First-principles data

compound  symmetry  case  functional  result
triclinic Li2FeTeO6  P1  -  r2SCAN+U  largest atomic moment 1.83 μB; magnetisation 0.23 T
orthorhombic Be2CoO3  Cmc21  double counting: following, kelvin: 600  PBEsol+DMFT at 600 K, paramagnetic  gap of the paramagnet by DMFT 5.3 eV; paramagnet's largest lasting local moment along one axis by DMFT 2.9 μB; largest instantaneous local moment along one axis by DMFT 2.89 μB
LuAG (LuAG)  -  -  HSE06  net magnetic moment 0.0 μB/atom
orthorhombic HfZr4Sb4  Cmcm  -  r2SCAN  density 8.60 g/cm³; cohesive energy 5.08 eV/atom; states at Fermi level 0.73 per eV per atom
cubic U3SiN  Pm-3m  -  r2SCAN  density 12.66 g/cm³; energy above competing phases 242 meV/atom; cohesive energy 5.72 eV/atom; states at Fermi level 0.90 per eV per atom
double perovskite tricalcium tungstate  -  compare: structure  PBEsol against the same structure  energy in PBEsol above the lower structure in its try's report 14 meV per atom
Li2BeP4O12  P-421c  -  HSE06  formation energy -2.4 eV/atom
cubic CsLi2Sb  Fm-3m  -  HSE06  computed band gap 1.2 eV